Calculated properties

1. abstraction RuOF4(g) + SiH3(g) → RuOF3(g) + SiH3F(g): ωB97M-V//ωB97X-D3(BJ) (remark: this method missed its lab check on transition metals' reaction enthalpies) heat of reaction ΔH at 298 K -361.1 kJ mol⁻¹, free enthalpy of reaction Δ_rG at 100 °C and 1 bar -373.8 kJ mol⁻¹, free enthalpy of reaction Δ_rG at 200 °C and 1 bar -376.8 kJ mol⁻¹, free enthalpy of reaction Δ_rG at 300 °C and 1 bar -379.8 kJ mol⁻¹, free enthalpy of reaction Δ_rG at 400 °C and 1 bar -382.6 kJ mol⁻¹
2. alpha-alumina in R-3c, #167, vacancy on the aluminum sublattice next to carbon on the aluminum site, charge +1, spin 3/2, about C1 symmetry, nucleus: Al with 6 O at 1.89 to 1.95 Å, part of the defect, 3.71 Å from the atom with the most spin: r2SCAN on HSE06 geometries (remark: a state with opposed spins is lower; the ground state is unsure; the isotropic part lacks core polarization) ²⁷Al Fermi contact coupling A_iso -0.17 MHz, ²⁷Al anisotropic hyperfine constant b (A∥ = a + 2b) 0.16 MHz
3. reaction Cu(hfac)(vtms)(g) + 3/2 [Al(N(CH3)2)3]2(g) + 7/2 H2(g) → CuAl2(s) + Al(N(CH3)2)2(hfac)(g) + vtms(g) + 7 HN(CH3)2(g), hfac: hexafluoroacetylacetonate, vtms: vinyltrimethylsilane, SiC5H12: optB88-vdW//rev-vdW-DF2 (remark: this method missed its lab check, putting depositions too far uphill) E_elec(products) − E_elec(reactants) 2.95 eV, Gibbs reaction energy at 200 °C, all gases at 1 bar each 0.19 eV, Gibbs reaction energy at 300 °C, all gases at 1 bar each -0.48 eV, Gibbs reaction energy at 400 °C, all gases at 1 bar each -1.12 eV
4. aqueous cleavage of the Si-H bond of Si(BH3⁻)(SiH3)(OH)-H (a cluster model of silicon with boron) by HF2⁻, adduct-free direct pathway, 1 M etchant, 3 added explicit waters: ωB97M-V/SMD//B3LYP-D4 (remark: this method missed its lab check; continuum solvation is poor at so high a charge) ΔG of the reactant complex vs. separated reactants (25 °C) 25.3 kJ mol⁻¹, Gibbs free energy of activation for Si–F bond formation, Si–H bond cleavage and H transfer at 25 °C relative to the separated reactants 95.9 kJ mol⁻¹, ΔG(separated reactants → product complex) at 25 °C -65.1 kJ mol⁻¹
5. gaseous Hf(NMe2)3(OEt): PBE0-D3(BJ) permanent electric dipole moment 0.55 D, HOMO energy level -5.85 eV, calculated HOMO-LUMO energy gap 5.55 eV, zero-point energy (ZPE) 822.6 kJ mol⁻¹, absolute entropy at 298 K (standard state) 643 J/(mol K), harmonic wavenumber of the strongest infrared band 2964 cm⁻¹
6. SiCl_ad on the CoSi(100) facet terminated by both Co and Si and already bearing O adatoms at an areal density of 10.2 nm⁻², surface cell area 1.17 nm²: rev-vdW-DF2 (remark: the surface itself rearranges; the layer rearranges into a lower form than its reference; an adsorbed state may be short-lived; the layer has a lower arrangement that the search missed; may include a further rebuilding of the surface) smallest bond length between Si of the adsorbate and Co of the surface 2.25 Å, nearest-neighbor distance from adsorbate Si to surface Si 2.33 Å, length of the Si–Cl bond in the adsorbed state 2.05 Å
7. silicon (Si), hydrogen at an interstitial site next to a silver substitutional, total spin moment of 1 μB in the +1 charge state and 2 μB in the 0 charge state: HSE06 + one-dimensional multiphonon theory (remark: the spin is unsure; from an extrapolated curve; such values missed their lab check badly, and real capture can be far faster) direct multiphonon-emission cross section for valence-band hole capture at 300 K, q = 0 1.4e-14 cm², direct multiphonon-emission cross section for valence-band hole capture at 150 K, q = 0 1.3e-14 cm², direct multiphonon-emission cross section for valence-band hole capture at 450 K, q = 0 1.3e-14 cm², hole capture coefficient C_p at 300 K by direct multiphonon capture, initial charge state 0 2.2e-07 cm³/s, E_a of the hole-capture cross-section σ_p(T) around 300 K (initial charge state q = 0) 0.00 eV
8. amorphous indium gallium zinc oxide with an atomic ratio of In:Ga:Zn = 1:1:2, Zn atom (bonded to 5 O; to 4 O without the defect; 3.93 Å from the defect) at interstitial H (charge -1; as a hydroxyl; nearest metals Zn at 2.3 Å, Zn at 2.5 Å, Zn at 2.6 Å, In at 2.9 Å and Zn at 2.9 Å): LAK on r2SCAN geometries (remark: such values missed their lab check; a learned potential made the glass; it may ionize in a larger cell; metals trap two of the electrons, and in HSE06 such forms are almost never as stable as charge +1; includes a lasting rearrangement of the glass) C_Q(⁶⁷Zn) -16.3 MHz
9. amorphous indium gallium zinc oxide with an atomic ratio of In:Ga:Zn = 1:2:1, Ga atom (bonded to 5 O at 1.85 to 2.10 Å), quenched sample no. 2, free of defects: DFT (r2SCAN) (remark: such values missed their lab check; a learned potential made the glass) ⁷¹Ga C_Q -21.4 MHz, electric field gradient asymmetry parameter 0.80
10. a-InGaZnO4 with OH coverage of 6.9 nm⁻², Cl atom (in Cl5Si2; bonded to Si; one of 5 alike) of reacted Si2Cl6 (split into Cl5Si2 (on O) and Cl (on Ga)), coverage 0.86 × 10¹⁴ cm⁻²: PBEsol ΔSCF on r2SCAN+rVV10 geometries (remark: its lab check passed, but had no case like this; one small patch, and a learned potential made the glass; the surface is metastable, as it has a lower form; other products may be lower) binding energy E_b of the chlorine 2p3/2 level with respect to the vacuum level of the surface without adsorbates (calibrated to one measured line) 204.95 eV
11. reaction Si2H6* → 2 SiH3* on Si-terminated tetragonal MoSi2(112) precovered with 12.1 O per nm², surface cell area 1.24 nm²: rev-vdW-DF2 (remark: this method missed its lab check on clean surfaces' barriers; the layer has a lower arrangement that the search missed; the surface itself rearranges; the layer rearranges into a lower form than its reference; may include a further rebuilding of the surface; only an estimate, as no saddle converged; it binds differently on the clean surface) difference in gas-referenced transition-state energy between the covered and clean surfaces (covered − clean) 1.31 eV
12. ruthenium (Ru) in P63/mmc, #194, Be solute atom at an Ru lattice site, coherent TB on (10-11),: DFT (r2SCAN) Bader charge of Be at the tighter fault-plane site 1.46 e, Be nearest-neighbour distance at the tighter fault-plane site 2.486 Å, Bader charge on Be in the bulk-like region far from the fault 1.41 e, shortest interatomic distance to Be at a site far from the fault 2.63 Å, relaxation volume far from the fault -2.9 Å3
13. gaseous SnCl2(C2H4), name: dichloro(ethylene)tin: binary-encounter-Bethe (BEB) theory on Hartree-Fock orbitals with an ωB97M-V threshold (remark: not checked against measurements) peak total electron-impact ionisation cross-section 15.3 Å², electron ionization (EI) cross-section peak energy 66 eV
14. SiMe3Cl adsorbed on aminated monoclinic HfO2(001), with 3.8 bridging NH2 and 3.8 bridging OH per nm², molecularly adsorbed at 0.95 per nm²: r2SCAN+rVV10 (remark: not checked against measurements; the surface is metastable, as it has a lower form; at best metastable, as a reacted form is lower in r2SCAN+rVV10) adsorption energy, defined as E(adsorbate/surface) − E(surface) − E(free adsorbate) -0.54 eV
15. one V atom on a substrate-free 1T-PtSe2 single layer with an isolated Se vacancy in the upper atomic plane of Se: r2SCAN+rVV10 (remark: this method missed its lab check; a lower state that displaces an atom of the sheet isn't counted) E_bind at the most favourable binding site, free-atom reference, positive when bound 5.09 eV, energy change on moving one V atom from the bulk to its most stable site -0.18 eV, energy relative to an adatom on the pristine sheet at its deepest site -2.15 eV
16. CH3CH(CH3)NCHCHNC(CH2)CH3 adsorbed on Ni-terminated δ-Ni2Si(100) (axes b < a < c): optB88-vdW//rev-vdW-DF2 (remark: the same calculation in rev-vdW-DF2 missed its lab check) energy of adsorption (negative = exothermic) -2.98 eV, formation energy E_f with respect to gaseous CH4, NH3 and H2 6.50 eV
17. TiB in Pnma, (011) top surface, current along [01-1], single crystal with fully diffuse surfaces: r2SCAN + a Boltzmann size-effect model (remark: not checked against measurements; its bulk resistivity comes from a calculation that missed its lab check) square-wire resistivity at 295 K and 5 nm linewidth 42.8 μΩ cm, square-wire resistivity at 295 K and 10 nm linewidth 30.2 μΩ cm, square-wire resistivity at 295 K and 20 nm linewidth 23.9 μΩ cm
18. amorphous indium gallium zinc oxide with an atomic ratio of In:Ga:Zn = 1:3:2, O atom (bonded to 2 In, 1 Ga and 1 Zn; 2.54 Å from the defect) at interstitial H (charge +1; as a hydroxyl; nearest metals Ga at 2.5 Å, Zn at 2.6 Å, Zn at 2.6 Å, Zn at 2.7 Å and Zn at 2.7 Å): DFT (r2SCAN) (remark: such values missed their lab check; a learned potential made the glass) ¹⁷O quadrupolar coupling constant C_Q -3.19 MHz, electric field gradient asymmetry parameter 0.73
19. TiCl3 adsorbed on Si-terminated C49-TiSi2(021) (axes a < c < b): detailed balance with unit sticking on r2SCAN+rVV10//rev-vdW-DF2 (remark: the same calculation in rev-vdW-DF2 missed its lab check on binding energies; the surface itself rearranges) log10 of the desorption rate constant in s⁻¹ at 200 °C -6.6, log10 of the desorption rate constant in s⁻¹ at 300 °C -2.3, log10 of the desorption rate constant in s⁻¹ at 400 °C 0.6
20. adsorbed layer of SiCl on Si-terminated MnP-type RhSi(011), indexed with b < a < c, surface cell area 1.58 nm²: rev-vdW-DF2 (remark: not checked against measurements) adlayer formation energy per adsorbate at 12.6 nm⁻², from SiH4(g), HCl(g) and H2(g) -0.86 eV
21. wurtzite AlN with Li on 12.5% of the cation sites and Ta on 12.5% of the cation sites, stress-free, one quasi-random Al36Li6Ta6N48 cell: DFT-PBEsol (remark: not checked against measurements) lattice parameter a 3.215 Å, lattice parameter c 4.849 Å
22. a 2-atom Mo cluster on bare Si0.5Ge0.5(100), with buckled dimers (p(2×2)), unreacted with the surface: rev-vdW-DF2 (remark: the same calculation in r2SCAN+rVV10 missed its lab check; an atom lies within the surface; may include a change of the surface itself; rests on an intact structure that is metastable against reacting with the surface) energy of the heaped or upright form less the flat-lying form 1.05 eV
23. HZO (HfZrO4) in P-1, #2, phosphorus at an interstitial site, alloy with ordered site occupancies, growth conditions best suited to forming the defect, μ_P − μ_P(elemental) = 0 eV: r2SCAN with HSE06 band edges (remark: a lower state may be missing; an unsure finite-size correction; not checked against measurements) E_f(q = +5, E_F = E_VBM) -9.60 eV, E_f(q = +4, E_F = E_VBM) -6.92 eV
24. LaAl2 in Fd-3m, #227: RPBE + defect scattering theory (remark: not checked against measurements; this defect holds the excess only above a site fraction of about 3e-08 at 400 °C) off-stoichiometry residual resistivity coefficient per at.% La excess, for La atoms occupying Al sites at low defect concentration 53.4 μΩ cm
25. orthorhombic antipolar ZrO2 (space group No. 61, Pbca) containing indium on 12.5% and niobium on 12.5% of its cation sites, relaxed lattice parameters and positions (zero stress), one Zr24In4Nb4O64 SQS, no configurational averaging: r2SCAN+rVV10 (remark: not checked against measurements) energy difference from the polar Pca2_1 phase, E − E(Pca2_1) -11.8 meV per formula unit
26. CH2CNC adsorbed on Co(0001): r2SCAN+rVV10//rev-vdW-DF2 (remark: the same calculation in rev-vdW-DF2 missed its lab check) formation energy E_f with respect to gaseous CH4, NH3 and H2 5.65 eV
27. boron nitride (BN) in F-43m, #216, arsenic on the nitrogen site, atoms exchanged with reservoirs of the pure elements: rev-vdW-DF2 with HSE06 band edges (remark: not converged with the cell's size; not checked against measurements) defect formation energy with E_F halfway between the VBM and CBM 9.93 eV, most stable charge state with the Fermi level at midgap 0.00 e
28. bixbyite In2O3 in Ia-3, N on O's site next to interstitial H, charge +1, spin 1/2, about C1 symmetry, nucleus: In with 5 O at 2.14 to 2.32 Å and 1 N at 2.15 Å, 2.15 Å from the atom with the most spin: PBEsol on HSE06 geometries (remark: this charge is never the stable one; the sign means little, as η is near 1) ¹¹⁵In nuclear quadrupole coupling constant -210 MHz
29. N adatom on a bare Pt(111) slab, coverage of 0.94 × 10¹⁴ cm⁻²: RPA@PBEsol//r2SCAN+rVV10 adsorption energy, defined as E(adsorbate/surface) − E(surface) − E(free adsorbate) -4.24 eV
30. Cu (111), bare, reaction SiMe3(OMe) → C4H11OSi* + H* (by C-H scission; SiMe3(OMe) = methoxytrimethylsilane), 0.88 nm² supercell: optB88-vdW//r2SCAN+rVV10 (remark: r2SCAN+rVV10 missed its lab check on barriers) ΔE‡ (from the adsorbed state) 1.41 eV, transition-state energy relative to the separated reactants 0.81 eV
31. BH2Cl adsorbed on Ir(111): optB88-vdW//rev-vdW-DF2 (remark: the same calculation in rev-vdW-DF2 missed its lab check) energy of adsorption (negative = exothermic) -1.91 eV, formation energy E_f with respect to gaseous BH3, HCl and H2 -2.87 eV
32. PhEt adsorbed on Mo(321), PhEt: ethylbenzene: rev-vdW-DF2 (remark: this method missed its lab check on binding energies) G_ads (harmonic), 10 Pa, 200 °C -1.30 eV, G_ads (harmonic), 10 Pa, 300 °C -1.01 eV, G_ads (harmonic), 10 Pa, 400 °C -0.72 eV